Within PBE0-D3(BJ) on a saddle from the learned potential OrbMol-v2, the gas-phase reaction MoO2Br2 + SiH(OSiH3)3 → Mo(OSi(OSiH3)3)(OH)Br2 (second reactant: a molecular model of a hydride; surface modeled: silica) (remark: not checked against measurements; DFT didn't confirm this saddle) is found to have a transition-state electronic energy relative to the separated reactants (triplet path) of 194.1 kJ/mol. Within optB88-vdW//r2SCAN+rVV10, the reaction C2H5O* → C2H4 + O* + H* at a full inhibitor layer of ethanol (bound by EtOH + OH* → C2H5O* + H2O; 4.1 per nm²) on amorphous TiO2 with 4.1 OH per nm² (1.46 nm² cell) (remark: r2SCAN+rVV10 missed its lab check on layers' densities and losses; one patch of a glass that a learned potential made) is found to have an activation barrier of 1.65 eV, a ΔE_rxn to the adsorbed products of 0.28 eV, a ΔE_rxn to the separated products of 0.80 eV and a byproduct desorption energy, E_des of 0.52 eV. Sn replacing Si in 4H-carborundum (space group P6₃mc) (4H, hex. Si lattice site, uncharged) was studied in r2SCAN, where its off-center displacement of Sn equals 0.01 Å. Within PBE0-D3(BJ)//ωB97X-D3(BJ), the gas-phase ion-pair formation e⁻ + GaCl(NH2)2 → GaCl(NH2)⁺ + NH2⁻ + e⁻ (remark: not checked against measurements) is found to have a thermodynamic threshold (T = 0 K) of 10.56 eV. the product complex of the gas-phase protolysis NiCp2 + CH3OH → Ni(CH3O)Cp + CpH (spin triplet) was studied in PBE0-D3(BJ)//ωB97X-D3(BJ) (remark: not checked against measurements), where its ΔH(298 K) relative to separated reactants equals 59.0 kJ/mol. Si replacing Zn in IGZO (ZnInGaO₄) (space group R3m) (ordered cell, defect charge +2, defect density 1e20 cm⁻³, scattering by free carriers not included) was studied in r2SCAN + T-matrix and Boltzmann transport (remark: this method missed its lab check on dopants that give free carriers; the defect's scattering is probably a little low; the real, disordered material conducts heat much less well), where its average phonon-defect scattering rate at 0.5 THz due to force-constant changes only equals 0.12 ns⁻¹, its average phonon-defect scattering rate at 1 THz due to force-constant changes only equals 2.5 ns⁻¹, its average phonon-defect scattering rate at 1.5 THz due to force-constant changes only equals 26 ns⁻¹, its average phonon-defect scattering rate at 2 THz due to force-constant changes only equals 160 ns⁻¹, its average phonon-defect scattering rate at 3 THz due to force-constant changes only equals 64 ns⁻¹ and its average phonon-defect scattering rate at 4 THz due to force-constant changes only equals 83 ns⁻¹. Within harmonic transition-state theory on RPBE//rev-vdW-DF2, the reaction Mo((CH3)3CN)2(N(CH3)2)2* → Mo((CH3)3CN)2(N(CH3)2)* + N(CH3)2* on Mo(111) is found to have a log10 k_fwd (s⁻¹) at 200 °C of 12.3, a log10 k_fwd (s⁻¹) at 300 °C of 12.4, a log10 k_fwd (s⁻¹) at 400 °C of 12.5, a log10(k_rev/s⁻¹) at 300 °C, per site at unit coverages of -11.8 and a log10 of the reactive sticking coefficient at 300 °C of -8.6. Within B2GP-PLYP-D3(BJ)//ωB97X-D3(BJ), gaseous PtH (name: platinum monohydride) (remark: not checked against measurements; includes a large, rough spin-orbit shift; the ion may have a lower form) is found to have an adiabatic IP of 9.46 eV. Within rev-vdW-DF2, CF₂C(O)CC(CF₃)O_ads on rhodium (211) is found to have a closest O(ads)–Rh(surf) contact of 2.01 Å, a closest C(ads)–Rh(surf) contact of 2.02 Å, a length of the longest O-C bond within the adsorbed species of 1.32 Å, a longest intra-adsorbate C-C bond length of 1.54 Å and a length of the longest C-F bond within the adsorbed species of 1.38 Å. Within ωB97X-D3(BJ), gaseous Ru(O)H (name: hydridooxoruthenium) is found to have a Hirshfeld charge q(Ru) of 0.45 e, a Hirshfeld charge q(O) of -0.34 e, a Hirshfeld charge q(H) of -0.11 e, a Hirshfeld spin population on the Ru atom of 2.40, a Hirshfeld spin population on the O atom of 0.59 and a Hirshfeld spin population on the H atom of 0.01. Within RPBE, Si at the coincidence interface of Ru(0001) with O-terminated α-quartz SiO2(0001) (one solute atom per 0.82 nm², matched at 13:4 surface cells, rotated by 13.9°, SiO2 strained by -0.9% and -0.9%) (remark: the same calculation in r2SCAN missed its lab check; an idealized interface, with no sites tried inside the SiO2; a lower, rearranged form isn't counted; the fracture surfaces are metastable; the bare oxygen-rich face may have a lower form) is found to have a change in Griffith work of interfacial separation per solute atom (Rice-Wang, negative if embrittling), solute on the ruthenium fracture surface of 0.49 eV. Within r2SCAN+rVV10, a short-circuited WN(0001)/Al₀.₆₇Sc₀.₃₃N(0001)/WN(0001) capacitor with a wurtzite film and N-terminated electrodes (8 cation planes thick, ordered alloy with zigzag chains of the rarer cation, NiAs-type WN strained to fit the film, abrupt single-domain model, at the interface that the polarization points toward) (remark: not checked against measurements; an electrode reconstructed) is found to have a N_contacts/A for Sc(film)–W(electrode) of 10.9 per nm², a closest Sc(film)···W(electrode) contact of 3.18 Å, an average Sc(film)–W(electrode) contact distance of 3.55 Å, a N_contacts/A for Al(film)–W(electrode) of 3.6 per nm², a closest Al(film)···W(electrode) contact of 3.31 Å and an average Al(film)–W(electrode) contact distance of 3.31 Å. GaAs (F-43m) with a substitutional tellurium concentration of 1.4×10²¹ cm⁻³ (6.25% of the arsenic sublattice) (non-SOC calculation, ordered array of neutral impurities, host at its undoped r2SCAN lattice constants) was studied in LAK on r2SCAN geometries (remark: not checked against measurements), where its Fermi level relative to the conduction band minimum in the rigid-band model of the undoped host with the same number of electrons equals 0.701 eV and its electronic density of states at EF from the undoped band structure, rigidly filled with the same number of conduction electrons equals 8.1e+21 per eV per cm³. gaseous Mo(NH3) (name: amminemolybdenum) was studied in PBE0-D3(BJ)//ωB97X-D3(BJ) (remark: a ground state's spin is unsure), where its electronic energy at spin multiplicity 5 referenced to multiplicity 7 equals 0.52 eV. Within r2SCAN+rVV10, the reaction [C4H12NSi]* + Mo(cht)(CO)3 → [C4H12NSi]Mo(cht)(CO)2* + CO (Mo(cht)(CO)3 = tricarbonyl(cycloheptatriene)molybdenum) at a full inhibitor layer of bis(dimethylamino)dimethylsilane (bound by SiMe2(NMe2)2 + H* → SiC4H12N* + C2H7N; 1.8 per nm²) on amorphous Al₂O₃ surface with an OH density of 7.2 nm⁻² (1.11 nm² periodic slab model) (remark: not checked against measurements; one patch of a glass that a learned potential made; the slab has a lower form) is found to have an adsorbed-product state energy with respect to the isolated reactants of 0.89 eV and a net reaction energy with reactants and products at infinite separation of 1.09 eV. a one-monolayer-thick SnS nanosheet adopting the SnS structure type (ε_biaxial = +4%, optimised from a polar initial guess) was studied in PBEsol (remark: not checked against measurements), where its 2D normal stress along the armchair axis (tension positive, compression negative) equals 1.44 N/m and its zigzag-direction 2D stress (positive in tension) equals 2.20 N/m. Within r2SCAN+rVV10//rev-vdW-DF2, H–N bond cleavage in adsorbed NH, leaving H* and N*, on Ti₅Si₃(0001) with mixed Si/Ti termination (remark: the same calculation in rev-vdW-DF2 missed its lab check; run without spin, with rev-vdW-DF2's change with spin added; the program warned about an electronic state) is found to have an activation energy from the adsorbed reactant of 1.02 eV. the surface vacancy V_Al on L1_2-structured Al₃Li(110) with a mixed Al–Li top layer (outermost atoms shifted to the lowest-energy configuration found without enlarging the as-cut cell) was studied in PBEsol (remark: the same calculation in r2SCAN missed its lab check on pure metals' adatoms; this form of the face wouldn't be stable in equilibrium), where its migration energy along [001] equals 0.87 eV. Within harmonic transition-state theory on optB88-vdW//rev-vdW-DF2, the reaction Al(N(CH3)2)* + H* → Al* + HN(CH3)2* on Al-terminated θ-CuAl2(001) (remark: the same calculation in rev-vdW-DF2 missed its lab check on barriers; the saddle is only one stage's, and another may be higher; DFT didn't follow the whole path) is found to have a lg(kf/s⁻¹) at 200 °C, site-normalised, unit coverages of -0.4, a lg(kf/s⁻¹) at 300 °C, site-normalised, unit coverages of 2.1, a lg(kf/s⁻¹) at 400 °C, site-normalised, unit coverages of 3.9 and a log10(k_rev/s⁻¹) at 300 °C, per site at unit coverages of 3.0. Within DD-r2SCAN, Nb on Si's site in alpha-quartz SiO2 (space group P3221) (net spin 1 μB at charge 0 and 2 μB at charge -1) (remark: such values missed their lab check) is found to have a vertical emission energy for radiative capture of an electron by the defect in charge state 0 of 0.98 eV, an E_opt (vertical), electron photoionization to the conduction band from charge -1 of 3.73 eV, a vertical photoluminescence energy for hole capture at charge -1 of 6.85 eV and a vertical valence-band-to-defect transition energy, initial charge 0 of 9.60 eV. a bilayer of WSSe (S-W-Se from the bottom) on MoSSe (Se-Mo-S from the bottom) sliding from AbA BcB to AbA CaC stacking (sites lettered from the bottom, anions in capitals, strained to a common lattice) was studied in LDA (remark: not checked against measurements; the LDA lacks long-range dispersion), where its interlayer binding energy for AbA CaC stacking equals 13.15 meV Å⁻². Within scalar-relativistic LDA, the fluorine–iodine neutral-atom pair in isolation (lowest-energy state found, with respect to the isolated atoms) (remark: not checked against measurements) is found to have an interatomic potential energy U(r) at r = 1.8 Å of -4.120 eV. the reaction CpH* → (Cp)* + H* on Si-terminated TiSi(210) (axes b < c < a) was studied in harmonic transition-state theory on rev-vdW-DF2 (remark: this method missed its lab check on barriers; the saddle is mainly another motion than the bond's breaking), where its log10 k_fwd (s⁻¹) at 200 °C equals 9.8, its log10 k_fwd (s⁻¹) at 300 °C equals 10.4, its log10 k_fwd (s⁻¹) at 400 °C equals 10.8, its log10(k_rev/s⁻¹) at 300 °C, per site at unit coverages equals 3.7 and its log10 of the reactive sticking coefficient at 300 °C equals -0.1. Within r2SCAN+rVV10//rev-vdW-DF2, the reaction TaCp(NH)(CO)* → TaCpN(CO)* + H* on N-terminated ε-TaN(10-11) (remark: the same calculation in rev-vdW-DF2 missed its lab check) is found to have an activation energy from the adsorbed reactant of 1.27 eV. Within r2SCAN+rVV10//rev-vdW-DF2, CHNC(CH₃)NC(a) → CNC(CH₃)NC(a) + H(a) on the Ru(10-15) facet (remark: not checked against measurements) is found to have a reaction energy for separately adsorbed reactants and products of -0.51 eV. Within LAK + Landauer transport, the bcc Mo(110) / about 10 Å of melt-quenched Ta2ON / bcc Mo(110) junction (the lowest in energy of 3 small samples, listed from the bottom up, close-packed rows parallel) (remark: the same calculation in r2SCAN missed its lab check on sharp joins of pure metals; a learned potential made the glass; the film is partly ordered) is found to have a RA of 8.15 fΩ m², a mean electron reflectance of 90.1 % and a G/A (Landauer) of 0.1106 ×10¹⁵ S/m². Within r2SCAN+rVV10, a rearranged form of bare C54-TiSi2(001), after adsorbing 3.8 H per nm² (1.57 nm² cell) is found to have a mean QTAIM (Bader) atomic charge in the starting surface, surface Si subsequently bonded to 1 added H of -0.61 e, a mean net atomic charge (Bader) after modification, surface Si with 1 added H neighbors of 0.12 e, a mean length of the intact back bonds to Si, Ti before the modification (surface Si bonded to 1 H of the added atoms) of 2.567 Å and a mean length of the intact back bonds to Si, Ti after the modification (surface Si bonded to 1 H of the added atoms) of 2.577 Å. Within HSE06 on r2SCAN geometries, a Zn atom (bonded to 5 O; 3.92 Å from the defect) at an O vacancy holding two H (charge 0; as two H on metals; the missing O was bonded to 3 In; nearest metals In at 2.0 Å, In at 2.2 Å, In at 2.5 Å, Zn at 2.6 Å and In at 3.6 Å) in amorphous mixed oxide of indium, gallium and zinc in the atomic proportions 3:1:1 (remark: such values missed their lab check; a learned potential made the glass) is found to have a zinc-67 quadrupolar coupling C_Q of 26.7 MHz. the reaction CHCHC(CHC)CHC* + O* → CCHC(CHC)CHC* + OH* on the Ni(111) surface was studied in RPBE//rev-vdW-DF2 (remark: not checked against measurements), where its reaction energy for separately adsorbed reactants and products equals 0.24 eV. Si impurity in tantalum heminitride (Ta₂N) (space group P-31m) (Δμi ≤ 0 and vacancy E_f ≥ 0 as the only bounds on the rich limits, no limits from other compounds) was studied in optB86b-vdW on r2SCAN geometries (remark: the same calculation in r2SCAN missed its lab check), where its activation energy for Ta-vacancy-mediated diffusion at equilibrium under Ta-rich conditions, referenced to the most stable site equals 5.82 eV and its activation energy for Ta-vacancy-mediated diffusion at equilibrium under N-rich conditions, referenced to the most stable site equals 3.51 eV. Within r2SCAN+rVV10, the etch step (*O)2(*SiH)SiH + F2(g) → (*O)(*SiH)SiHF + *OF (F2 breaking the Si-O back bond; O inserted in two of its back bonds) on silicon (100) surface in the 2×1 reconstruction with one hydrogen atom at each end of every dimer (lateral cell size: 1.18 nm²) is found to have a ΔZPE of reaction, from isolated reactants to product of 0.01 eV. Within rev-vdW-DF2, the reaction Al(CH3CH(CH2)CH3)(CH3)* → Al(CH3)* + CH3CH(CH2)CH3* on Al-terminated Al3Ta(110) (remark: this method missed its lab check; no saddle was found on the path; the top lies below the separated reactants or products) is found to have a peak energy of the proposed reaction pathway with respect to the adsorbed reactant of 0.09 eV.